Computed values

| Formula | Space group | System | Theory | Result |
|---|---|---|---|---|
| Cs2Cu5Se4 | Cmcm | - | r2SCAN | formation enthalpy -0.59 eV per atom |
| In₉Sn₄S₁₇ | Pbam, no. 55 | - | r2SCAN | volume 22.4 Å³/atom |
| Ca₂LaTaO₆ | Pc, no. 7 | - | r2SCAN | absolute value of the nuclear quadrupole coupling constant of tantalum 553 MHz; highest ν_NQR(Ta) 110 MHz |
| Sr3Zn6Sn5 | Pmmn | 119Sn Mössbauer spectrum | r2SCAN | ⟨δ⟩ relative to CaSnO₃ or SnO₂ 2.03 mm/s |
| Ca3RuN3 | P63/m | - | HSE06 | calculated energy band gap 0.00 eV |
| Cu₉O₂(PO₄)₄(OH)₂ | P1̄, no. 2 | - | HSE06 | calculated min. direct gap 3.68 eV |
| Y6AuTe3S2 | C2/m | - | r2SCAN+rVV10 | Fermi-level density of states g(E_F) in the presence of SOC 0.36 per eV per atom |
| C₁₀H₈B₂N₄F₄ | C2/m, no. 12 | - | r2SCAN+rVV10 | single-crystal elastic constant C44 6.9 GPa; single-crystal elastic constant C55 6.5 GPa; single-crystal elastic constant C66 1.2 GPa; single-crystal elastic constant C15 -2.3 GPa; single-crystal elastic constant C25 -0.3 GPa; single-crystal elastic constant C35 -7.0 GPa |
| Y2Co2Ga | C2/c | - | r2SCAN | single-crystal elastic constant C44 32.6 GPa; single-crystal elastic constant C55 41.3 GPa; single-crystal elastic constant C66 30.3 GPa; single-crystal elastic constant C15 -14.2 GPa; single-crystal elastic constant C25 -0.8 GPa; single-crystal elastic constant C35 -4.2 GPa |
| NaUO₃Cl | P2₁/m, no. 11 | - | r2SCAN | r2SCAN band gap before spin-orbit correction 2.25 eV |
| Y₂RuAlC | P4/mmm, no. 123 | - | r2SCAN | imaginary part of the dielectric constant due to interband transitions at 0.5 eV 23; imaginary part of the dielectric constant due to interband transitions at 0.75 eV 24; imaginary part of the dielectric constant due to interband transitions at 1 eV 25; imaginary part of the dielectric constant due to interband transitions at 1.25 eV 20; imaginary part of the dielectric constant due to interband transitions at 1.5 eV 21; imaginary part of the dielectric constant due to interband transitions at 2 eV 19 |
| Ca₂ZrPt₄Ga₃ | P4̄m2, no. 115 | - | r2SCAN | L* value 78; a* (CIELAB colour) 1; yellowness (b*) 4; C* value in CIELAB color space 4 |
| Gd₃BiO₇ | Cmcm, no. 63 | - | r2SCAN | V_zz at the Bi nucleus 31.7 ×10²¹ V/m²; asymmetry parameter η of the Bi EFG tensor 0.35; absolute value of the nuclear quadrupole coupling constant of bismuth 323 MHz; highest ν_NQR(Bi) 53.4 MHz |
| RaCm₂Si₂S₈ | Cc, no. 9 | - | r2SCAN+rVV10 | opposite-spin valence band edge below the VBM 0.11 eV; absolute difference between majority- and minority-spin CBM energies 0.37 eV |
| YbMn₂Ge₂ | I4/mmm, no. 139 | - | r2SCAN | 400–700 nm absorption cross section per volume of a sphere in water in the small-particle limit 13 μm²/μm³; 700–1350 nm absorption cross section per volume of a sphere in water in the small-particle limit 5.0 μm²/μm³ |
| BiF3 | Pnma | - | r2SCAN | per-atom electron population of the occupied Bi(6s) states 1.9; band center ε_6s − E_VBM of occupied Bi states -6.90 eV; per-atom electron population of the occupied Bi(6p) states 0.9; band center ε_6p − E_VBM of occupied Bi states -3.70 eV; per-atom electron population of the occupied F(2p) states 5.6; band center ε_2p − E_VBM of occupied F states -2.32 eV |
| SrIrZn₃ | P4/nmm, no. 129 | - | r2SCAN | Fermi-level density of states g(E_F) in the presence of SOC 0.42 per eV per atom |
| SrCa₂YPt | P4/mmm, no. 123 | - | r2SCAN | Bader volume averaged over Sr sites 35.3 Å^3; Bader volume averaged over Ca sites 19.6 Å^3; Bader volume averaged over Y sites 44.9 Å^3; Bader volume averaged over Pt sites 62.3 Å^3 |
| Sr₂CoScO₅ | P2₁, no. 4 | - | r2SCAN+U | K/G 1.83; longitudinal wave speed c_L 5.27 km s⁻¹; transverse sound velocity 2.97 km s⁻¹; Debye velocity 3.30 km s⁻¹; Debye temperature 414 K; κ_min 1.1 W/m·K |
| VRh6Sn | P4/mmm | - | r2SCAN | per-atom electron population of the occupied Sn(5p) states 2.5; occupied Sn 5p band center relative to the Fermi level -4.39 eV |
| La₂PdCu₃Zn₄ | P4̄m2, no. 115 | - | r2SCAN | plasma frequency 3.97 eV; root-mean-square Fermi velocity 4.18 ×10⁵ m/s; bulk resistivity × electron mean free path 14.3 ×10⁻¹⁶ Ω m²; minimum plasma energy ħω_p 3.11 eV; maximum plasma energy ħω_p 4.34 eV; resistivity–mean free path product along the best axis 11.7 ×10⁻¹⁶ Ω m² |
| KNaCoO₃ | C2/c, no. 15 | - | HSE06 | largest absolute integrated magnetization in any Co atomic sphere 2.17 μB; largest absolute integrated magnetization in any O atomic sphere 0.36 μB |
| ScCoRhIn | F-43m | - | r2SCAN | Sc 3d partial density of states at the Fermi level per eV per Sc atom 0.33; Co 3d partial density of states at the Fermi level per eV per Co atom 0.31; Rh 4d partial density of states at the Fermi level per eV per Rh atom 0.24; In 5s partial density of states at the Fermi level per eV per In atom 0.024; In 5p partial density of states at the Fermi level per eV per In atom 0.29 |
| Tl3Mg2SnF9 | P-3m1 | - | r2SCAN shifted to the HSE06 gap | zero-frequency electronic refractive index 1.84; electronic part of the relative permittivity (ε_el) 3.37; index of refraction at 589 nm 1.88; static electronic birefringence 0.020; Δn at 589 nm 0.028; Abbe number V_d 24 |